First-principles data

| crystal | case | functional | remark | thermochemical threshold energy at 0 K [eV] |
|---|---|---|---|---|
| the gas-phase dissociative ionization e⁻ + SiCl3(OiPr) → SiCl2(OiPr) + Cl⁺ + 2 e⁻ | - | r2SCAN-D4//ωB97X-D3(BJ) | not checked against measurements | 17.71 |
| dipolar dissociation (DD) channel e⁻ + AlF2I → F⁻ + [AlFI]⁺ + e⁻ (gas phase) | - | ωB97M-V//ωB97X-D3(BJ) | not checked against measurements | 10.92 |
| dipolar dissociation (DD) channel e⁻ + TaOBr → Br⁻ + [TaO]⁺ + e⁻ (gas phase) | - | CCSD(T)//ωB97X-D3(BJ) | not checked against measurements; a ground state's spin is unsure | 8.25 |
| gas-phase dissociative electron attachment e⁻ + n-C3F7OCF=CF2 → CF3CFCF2OCFCF2⁻ (rearranged) + F | parent molecule: perfluoro(propyl vinyl ether) | PBE0-D3(BJ)//ωB97X-D3(BJ) | not checked against measurements | 1.49 |
| reaction As(NCO)3(g) + e⁻ → As(NCO)2⁺(g) + NCO⁻(g) + e⁻ | - | B2GP-PLYP-D3(BJ)//ωB97X-D3(BJ) | not checked against measurements | 7.82 |
| the gas-phase dissociative ionization e⁻ + SbO2F → SbOF + O⁺ + 2 e⁻ | - | CCSD(T)//ωB97X-D3(BJ) | not checked against measurements | 15.69 |
| the gas-phase ion-pair formation e⁻ + ZnMe(CF3) → Zn(CF3)⁻ + CH3⁺ + e⁻ | - | ωB97M-V//ωB97X-D3(BJ) | not checked against measurements | 11.14 |
| gas-phase dissociative ionization e⁻ + GaH(NMe3) → GaH⁺ + NMe3 + 2 e⁻ | - | r2SCAN-D4//ωB97X-D3(BJ) | not checked against measurements | 9.01 |
| gas-phase dissociative ionization e⁻ + TaMeCl → TaMe⁺ + Cl + 2 e⁻ | - | CCSD(T)//ωB97X-D3(BJ) | not checked against measurements; a ground state's spin is unsure | 11.71 |
| gas-phase ion-pair formation e⁻ + CH2=C=O → CHCO⁺ + H⁻ + e⁻ | parent molecule: ketene | B2GP-PLYP-D3(BJ)//ωB97X-D3(BJ) | not checked against measurements | 13.83 |
| gas-phase dissociative ionization e⁻ + InMe2(CH2SiMe3) → InMe(CH2SiMe3)⁺ + CH3 + 2 e⁻ | - | ωB97M-V//ωB97X-D3(BJ) | not checked against measurements | 8.34 |
| dissociative ionization of gas-phase CH2FCHF2 by electron impact to give CH2FCF2⁺ + H + 2e⁻ | parent molecule: 1,1,2-trifluoroethane | CCSD(T)//ωB97X-D3(BJ) | - | 12.66 |
| gas-phase dissociative electron attachment e⁻ + OsMe4 → OsMe3⁻ + CH3 | - | CCSD(T)//ωB97X-D3(BJ) | not checked against measurements | 1.98 |
| dipolar dissociation (DD) channel e⁻ + TaH2Cl2 → Cl⁻ + [TaH2Cl]⁺ + e⁻ (gas phase) | - | ωB97M-V//ωB97X-D3(BJ) | not checked against measurements | 9.20 |
| the gas-phase dissociative electron attachment e⁻ + Ru(CO)3(tBu-dad) → Ru(CO)2(tBu-dad)⁻ + CO | tBu-dad: 1,4-di-tert-butyl-1,4-diazabutadiene | ωB97M-V//ωB97X-D3(BJ) | not checked against measurements | -0.46 |
| the gas-phase dissociative electron attachment e⁻ + RuH(PF3)3 → Ru(PF3)3⁻ + H | - | ωB97M-V//ωB97X-D3(BJ) | not checked against measurements | 0.31 |
| dissociative ionization of gas-phase HOBr by electron impact to give OH⁺ + Br + 2e⁻ | - | B2GP-PLYP-D3(BJ)//ωB97X-D3(BJ) | not checked against measurements | 14.90 |
| the gas-phase ion-pair formation e⁻ + GaH2(NH2) → GaH2⁺ + NH2⁻ + e⁻ | - | PBE0-D3(BJ)//ωB97X-D3(BJ) | not checked against measurements | 10.36 |
| SnCl(C2H4)⁻ + Cl dissociation channel of electron attachment to an isolated SnCl2(C2H4) molecule | - | r2SCAN-D4//ωB97X-D3(BJ) | not checked against measurements | 2.03 |
| gas-phase ion-pair formation e⁻ + GeHMeCl2 → GeHMeCl⁺ + Cl⁻ + e⁻ | - | CCSD(T)//ωB97X-D3(BJ) | not checked against measurements | 8.09 |
| fragmentation of gaseous SnF2(NH2)2 into SnF2(NH2) and NH2⁻ upon electron capture | - | B2GP-PLYP-D3(BJ)//ωB97X-D3(BJ) | not checked against measurements | 2.40 |
| dipolar dissociation (DD) channel e⁻ + SiOF → F⁻ + [SiO]⁺ + e⁻ (gas phase) | - | ωB97M-V//ωB97X-D3(BJ) | not checked against measurements | 11.64 |
| gas-phase dissociative electron attachment e⁻ + PMe → P⁻ + CH3 | - | PBE0-D3(BJ)//ωB97X-D3(BJ) | not checked against measurements | 2.05 |
| the gas-phase dissociative ionization e⁻ + V(SiH3)Cl3 → V(SiH3)Cl2⁺ (rearranged) + Cl + 2 e⁻ | - | PBE0-D3(BJ)//ωB97X-D3(BJ) | not checked against measurements | 10.73 |
| gas-phase dissociative ionization e⁻ + n-C3F7 → CF3CF2CF + F⁺ + 2 e⁻ | parent molecule: heptafluoropropyl radical | PBE0-D3(BJ)//ωB97X-D3(BJ) | not checked against measurements | 22.45 |
| RuH2⁻ + F dissociation channel of electron attachment to an isolated RuH2F molecule | - | PBE0-D3(BJ)//ωB97X-D3(BJ) | not checked against measurements; a species has a lower, rearranged form | 3.19 |
| dipolar dissociation (DD) channel e⁻ + SiClBrI → Br⁻ + [SiClI]⁺ + e⁻ (gas phase) | - | B2GP-PLYP-D3(BJ)//ωB97X-D3(BJ) | not checked against measurements | 8.00 |
| the gas-phase dissociative electron attachment e⁻ + PCl2 → PCl + Cl⁻ | - | CCSD(T)//ωB97X-D3(BJ) | not checked against measurements | -0.30 |
| the gas-phase dissociative ionization e⁻ + IrO2(OH) → IrO(OH)⁺ + O + 2 e⁻ | - | CCSD(T)//ωB97X-D3(BJ) | not checked against measurements; some of this molecule's thresholds have a large triples correction | 14.27 |
| dissociative (e,2e) reaction of gas-phase SbO2Cl leading to neutral SbO2 and the Cl⁺ ion | - | PBE0-D3(BJ)//ωB97X-D3(BJ) | not checked against measurements | 15.46 |
| the gas-phase dissociative ionization e⁻ + BMe2I → BMe2 + I⁺ + 2 e⁻ | - | ωB97M-V//ωB97X-D3(BJ) | not checked against measurements | 14.01 |
| gas-phase ion-pair formation e⁻ + SiH2MeCl → SiH2Me⁺ + Cl⁻ + e⁻ | - | CCSD(T)//ωB97X-D3(BJ) | not checked against measurements | 8.61 |